DFT results

At the LDA level, a neutral As self-interstitial in Ga9NAs8 [P31m, trigonal] (36-atom supercell, elemental reference states) (remark: doubtful: it includes the strain energy of another functional's geometry) shows a defect formation energy of 2.1 eV.
At the GGA-PBEsol level, ThCr2Si2-type SmCo2Si2(101) surface (slab thickness = 3.6 Å) shows an average nearest-neighbor distance ⟨d_NN⟩ of 2.328 Å, a film thickness t from the outermost nuclear positions of 2.974 Å and a shortest interatomic distance of 2.150 Å.
According to GGA-PBEsol, the (100) surface of LaNi2Si2 [P4/nmm] (6.1 Å film) has a density of states within about 0.2 eV of the Fermi energy of 0.714 states/eV per atom.
At the r²SCAN level, copper silver sulfide [Pnma, orthorhombic] shows a lattice parameter a of 8.156 Å, a unit cell dimension b of 3.980 Å, a c-axis lattice parameter of 6.578 Å, a ρ of 6.329 g/cm^3, an average nearest-neighbor distance ⟨d_NN⟩ of 2.321 Å and a shortest interatomic distance of 2.239 Å. When AgCuS (stromeyerite, Cmcm) is measured, the density is 6.26 g/cm³ (calculated from X-ray cell).
According to r²SCAN, a neutral Sc vacancy (next to 4 Ag and 9 Sc) in Sc4RuAg [P4/mmm, tetragonal] (24-atom supercell, elemental reference states) has a defect formation energy of 1.4 eV.
At the GGA-PBEsol level, a neutral Ge interstitial in SnGe11 [Pmm2] (24-atom cell) shows a density of states within about 0.4 eV of the Fermi energy of 0.277 states/eV per atom.
According to GGA-PBEsol, a Bi substitutional on Hg (site 2 of 3) in ordered Hg0.6Zn0.4Se [Cm, monoclinic] (1 of 9 replaced) (remark: doubtful) has a ΔE_sub of 0.9 eV.
According to r²SCAN+SOC, a neutral Al self-interstitial in LaIr2Al3 [Cmcm, orthorhombic] (24-atom supercell, elemental reference states) (remark: doubtful: it includes the strain energy of another functional's geometry) has a defect formation energy of 2.1 eV.
According to HSE, an Al substitutional on Si (next to 2 C) in SnSi4C2Ge3 [Cm, monoclinic] (1 of 12 replaced) has a density of states within about 0.4 eV of the Fermi energy of 0.078 states/eV per atom.
According to r²SCAN+SOC, P substituting for C in Hf2Nb2CN2 [C2] (1 in 5) has a density of states within about 0.4 eV of the Fermi energy of 0.405 states/eV per atom.
According to GGA-PBEsol, a Sn substitutional on As in BaZrAs2O8 [P-3, trigonal] (1 of 6 replaced) has a ΔE_sub of 2.2 eV.
At the r²SCAN level, Pb substituting for Si in orthorhombic PtSi [Pnma] (12.5% Pb) shows a density of states within about 0.4 eV of the Fermi energy of 0.246 states/eV per atom.
According to LDA, Ta5GaB2 [Fmmm, orthorhombic] has a density of states within about 0.4 eV of the Fermi energy of 0.474 states/eV per atom.
According to HSE, a F substitutional on C in Ti4ZnGeC2 [P-6m2, hexagonal] (1 of 8 replaced) has a density of states within about 0.4 eV of the Fermi energy of 0.331 states/eV per atom.
According to PET-OMAD-S (machine-learned potential), WGeAs [C2/m, monoclinic] has a formation enthalpy of -0.1 eV atom⁻¹.
At the r²SCAN level, HfVO4 [C2/m] shows a theoretical HOMO-LUMO energy gap ΔE_HL of 0.947 eV.
At the GGA-PBEsol level, Ca2NiCuSn4(010) surface [Amm2, orthorhombic] (slab thickness = 6.5 Å) shows a theoretical electronic band gap of 0.0 eV.
According to N12, a neutral S vacancy (5-fold site) in Sn2Ge3S2Se3 [Cm, monoclinic] (50-atom supercell, elemental reference states) (remark: doubtful: it includes the strain energy of another functional's geometry) has a defect formation energy of 1.5 eV.
According to GGA-PBEsol, TmCrO4 [I41/amd] (remark: doubtful: a reported test of magnetic order or of stability may not show what is said of it) has a total magnetic moment per atom of 0.2 μB/atom.
According to SCAN+rVV10, a Se substitutional on P (site 1 of 8) in Ga3Al3B2P8 [R3m, rhombohedral] (1 of 24 replaced) (remark: doubtful: the k-mesh, or the interpolation on it, may be too coarse) has a total spin moment m_s of the cell of 0.250 Bohr magnetons and a maximum local spin moment of 0.038 Bohr magnetons.
At the HLE17 level, Ge2Si(001) surface [P21, monoclinic] (11.7 Å layer with hydrogen surface passivation) shows a CBM depth below vacuum of 4.9 eV.
At the r²SCAN+D3(BJ) level, a sheet of NbOBr2 [P-1] (1 layer) shows an average nearest-neighbor distance ⟨d_NN⟩ of 2.227 Å, a distance between the outermost atomic planes of 4.212 Å, a lattice parameter a of 3.873 Å and a unit cell dimension b of 7.003 Å.
At the GGA-PBEsol level, an As substitutional on S in HgZnC4N4S4 [P1, triclinic] (1 of 8 replaced) (remark: doubtful: it relaxed to a cell whose proportions differ from the given one's by over 8%) shows a total spin moment m_s of the cell of 1 Bohr magnetons and a maximum local spin moment of 0.217 Bohr magnetons.
At the r²SCAN level, a Ge substitutional on Si (site 3 of 3) in Ti13Si3 [Pmm2, orthorhombic] (1 of 6 replaced) shows a density of states within about 0.4 eV of the Fermi energy of 0.973 states/eV per atom.